crystal  space group  case  theory  electron work function [eV]
Ti5In4Al  P4/mmm  (101) surface, 8.7 Å film  r2SCAN+rVV10  3.7